Simulation summary

At the GGA-PBEsol level, monoclinic Ga$_2$ScPO$_7$ (Cm) (remark: doubtful: it includes the strain energy of another functional's geometry) shows an energy of mixing from Ga3PO7 and Sc3PO7 in the R3m structure of -2.032 meV/atom.